Relaxed structures from a DFT study of these cases:
- an O vacancy with added 2 F near the interface of nitrided SiO2 on the polar faces of 4H-SiC
- an O vacancy near the interface of nitrided SiO2 on the polar faces of 4H-SiC

They can include metastable forms and reference structures, such as a clean host or a free molecule. Learned potentials proposed many of the starting structures, and made any amorphous part.

A periodic cell (C83F2H3N13O61Si122, charge -2), relaxed in HSE06:
284
Lattice="11.0972 0 0 -0.4268 11.089 0 -0.4669 -0.38 26.8402" pbc="T T T"
C 8.009 0.689 0.586
Si 5.915 4.808 0.583
C 2.057 2.054 0.736
C 3.336 7.283 0.733
C 0.22 7.933 0.711
C 6.345 6.58 0.752
C 10.153 2.923 0.856
N 4.197 4.284 0.921
C 1.236 5.056 0.904
N 8.393 8.792 0.921
N 5.43 9.558 0.913
N 10.568 10.959 0.936
N 5.041 1.381 0.962
N 7.17 3.582 1.024
N 9.264 5.806 1.039
N 2.478 10.243 0.971
Si 9.751 1.121 1.347
Si 5.109 7.779 1.31
Si 2.028 8.535 1.348
Si 10.049 9.273 1.329
Si 7.12 9.992 1.286
Si 1.604 0.315 1.388
Si 6.713 1.923 1.402
Si 3.806 2.615 1.378
Si 2.997 5.503 1.445
Si 7.974 7.037 1.363
Si 4.18 10.748 1.399
Si 0.791 3.328 1.458
Si 8.785 4.131 1.492
Si -0.157 6.236 1.501
C 9.703 1.125 3.25
C 5.001 7.786 3.247
C 2.011 8.493 3.249
C 10.146 9.233 3.24
C 7.147 10.024 3.22
C 1.601 0.376 3.277
C 6.732 1.853 3.283
C 3.736 2.6 3.275
C 0.77 3.33 3.325
C 8.856 4.084 3.349
C 2.91 5.56 3.315
C 8.003 7.054 3.287
C 4.159 10.736 3.284
C 5.874 4.822 3.432
C -0.1 6.284 3.35
Si 6.297 0.14 3.897
Si 3.313 0.881 3.9
Si 0.319 1.601 3.901
Si 8.422 2.355 3.913
Si 5.46 3.141 3.897
Si 2.485 3.833 3.924
Si 10.563 4.557 3.943
Si 7.529 5.324 3.916
Si 4.642 6.038 3.902
Si 1.618 6.777 3.914
Si 9.69 7.527 3.911
Si 6.713 8.278 3.867
Si 3.735 8.999 3.881
Si 0.741 9.731 3.884
Si 8.852 10.477 3.863
C 6.291 0.13 5.805
C 3.302 0.874 5.803
C 0.315 1.604 5.798
C 8.426 2.348 5.811
C 5.442 3.067 5.818
C 2.466 3.833 5.817
C 10.57 4.565 5.827
C 7.594 5.329 5.831
C 4.579 6.076 5.823
C 1.601 6.79 5.814
C 9.704 7.537 5.811
C 6.711 8.276 5.793
C 3.719 9.009 5.798
C 0.741 9.734 5.789
C 8.85 10.476 5.776
Si 1.597 0.368 6.398
Si 9.701 1.107 6.398
Si 6.714 1.855 6.422
Si 3.749 2.597 6.415
Si 0.756 3.334 6.412
Si 8.846 4.089 6.41
Si 5.866 4.822 6.378
Si 2.895 5.567 6.417
Si -0.114 6.304 6.409
Si 7.994 7.043 6.42
Si 5.003 7.78 6.418
Si 2.022 8.511 6.423
Si 10.131 9.253 6.411
Si 7.14 9.989 6.408
Si 4.153 10.729 6.414
C 1.594 0.362 8.288
C 9.701 1.101 8.286
C 6.718 1.858 8.323
C 3.739 2.601 8.305
C 0.746 3.333 8.305
C 8.839 4.085 8.294
C 5.857 4.82 8.307
C 2.884 5.56 8.308
C -0.124 6.307 8.297
C 7.992 7.046 8.327
C 5.002 7.78 8.324
C 2.013 8.509 8.332
C 10.129 9.258 8.316
C 7.137 9.993 8.314
C 4.149 10.727 8.322
Si -0.107 -0.108 8.931
Si 7.996 0.627 8.933
Si 5.006 1.366 8.936
Si 2.044 2.077 8.886
Si 10.1 2.835 8.865
Si 7.136 3.595 8.927
Si 4.157 4.328 8.938
Si 1.172 5.094 8.888
Si 9.275 5.803 8.928
Si 6.279 6.542 8.934
Si 0.3 8.019 8.949
Si 8.42 8.77 8.938
Si 5.43 9.493 8.944
Si 3.298 7.277 8.952
Si 2.439 10.233 8.95
C 10.089 2.833 10.72
C -0.105 -0.099 10.844
C 7.994 0.632 10.837
C 4.996 1.364 10.838
C 2.049 2.065 10.753
C 7.142 3.597 10.832
C 1.167 5.107 10.756
C 9.276 5.799 10.839
C 6.278 6.544 10.842
C 8.419 8.779 10.839
C 4.151 4.328 10.857
C 3.282 7.269 10.867
C 0.282 8.016 10.866
C 5.419 9.483 10.852
C 2.426 10.226 10.869
Si 0.735 3.333 11.138
Si 9.713 1.142 11.432
Si 6.704 1.873 11.431
Si 8.868 4.062 11.431
Si 7.993 7.046 11.428
Si 7.124 9.998 11.448
Si 1.592 0.393 11.495
Si 3.708 2.6 11.452
Si 5.868 4.821 11.469
Si 2.848 5.539 11.482
Si -0.119 6.275 11.483
Si 4.989 7.75 11.486
Si 1.987 8.493 11.481
Si 10.12 9.279 11.472
Si 4.143 10.723 11.453
C 0.733 3.328 12.865
C 9.727 1.171 13.337
C 6.684 1.884 13.304
C 7.997 7.058 13.297
C 7.11 10.008 13.338
C 4.135 10.707 13.347
C 3.687 2.612 13.365
C 8.902 4.05 13.358
C 5.904 4.831 13.389
C 2.821 5.501 13.426
C -0.133 6.251 13.444
C 4.966 7.719 13.415
C 1.963 8.482 13.373
C 10.109 9.312 13.387
C 1.589 0.415 13.488
Si 6.254 0.159 13.928
Si 0.358 1.84 13.886
Si 8.405 2.357 13.919
Si 2.21 3.734 13.876
Si -0.375 4.381 13.891
Si 7.66 5.331 13.915
Si 3.68 8.979 13.925
Si 8.8 10.555 13.942
Si 3.331 0.887 13.985
Si 5.421 3.127 13.977
Si 4.548 5.958 14.045
Si 9.672 7.582 13.952
Si 6.697 8.262 13.961
Si 1.56 6.729 14.076
Si 0.715 9.742 14.062
C 0.735 3.3 15.179
H 6.711 8.259 15.442
O 7.932 5.462 15.534
O 3.474 8.931 15.55
O 3.631 0.966 15.608
O 8.382 2.191 15.561
O 8.544 10.743 15.58
N 6.295 0.407 15.671
N 5.374 3.1 15.742
O 4.538 5.666 15.688
N 9.488 7.785 15.668
N 0.727 9.426 15.812
N 1.611 6.79 15.859
Si 7.909 0.757 16.182
Si 5.05 1.458 16.259
H 0.72 3.272 16.267
Si 2.117 8.43 16.281
Si 8.955 6.336 16.429
Si 5.001 4.488 16.723
O 10.323 5.456 16.696
Si -0.632 8.783 16.69
Si 0.58 6.26 17.168
O 6.086 5.186 17.717
O 8.174 6.782 17.743
O 0.008 7.688 17.713
O 7.878 0.879 17.762
O 3.906 3.906 17.813
O 2.572 8.416 17.81
O 9.771 9.699 17.828
O 4.875 1.483 17.867
Si 6.83 6.368 18.529
O 1.103 5.661 18.603
Si 3.959 2.545 18.702
O 5.913 7.693 18.699
O 0.214 0.682 18.83
O 2.463 1.973 18.884
Si 9.97 10.483 19.222
Si 7.573 0.385 19.261
Si 2.421 8.858 19.34
O 2.003 10.419 19.325
O 5.971 10.352 19.3
Si 1.673 0.746 19.536
O 8.941 -0.279 19.753
Si 5.488 8.855 19.75
O 7.379 5.844 19.944
Si 0.597 6.399 20.004
O 3.895 8.802 19.987
O 7.374 1.724 20.134
O 10.055 6.216 20.074
O 1.365 7.852 20.058
O 4.595 2.675 20.16
O -0.417 9.861 20.575
Si 8.737 5.535 20.77
O 8.805 3.903 20.883
O 1.409 0.894 21.135
O 6.193 8.499 21.146
Si 7.81 2.707 21.359
O 1.056 5.703 21.38
Si 5.017 2.504 21.704
Si 0.183 10.737 21.834
O 6.401 3.34 21.885
F 4.478 5.967 22.035
O 5.419 1.007 22.18
O 8.556 6.15 22.237
O 7.638 10.403 22.164
O 8.544 1.845 22.513
Si 6.624 9.21 22.519
O 3.739 2.896 22.585
O 10.504 0.157 22.754
O 1.229 9.967 22.795
Si 8.939 0.356 23.026
Si 1.101 5.712 22.992
O 5.356 9.806 23.297
O 1.548 4.207 23.351
O 7.341 8.137 23.437
Si 7.712 6.585 23.539
O 2.125 6.82 23.533
Si 5.287 0.212 23.593
Si 4.84 5.911 23.582
O 6.41 5.658 23.654
O -0.268 6.065 23.746
Si 2.95 3.574 23.818
O 3.729 0.165 23.922
O 3.91 4.786 24.24
Si 2.007 10.344 24.181
O 4.477 7.313 24.296
O 8.6 0.004 24.576
O 6.145 0.854 24.812
Si 2.933 7.474 24.769
O 8.558 6.486 24.884
O 2.478 9.001 24.904
O 2.566 2.549 24.998
O 1.495 0.129 25.143
Si 10.056 6.015 25.171
O -0.077 2.13 25.251
O 8.285 2.335 25.382
O 9.966 4.436 25.517
Si 7.602 0.852 25.57
Si 1.406 1.648 25.713
Si 9.728 2.883 25.893
F 5.536 4.029 25.864
O -0.304 7.113 26.146
O 2.683 6.697 26.152
H 0.805 4.678 26.654
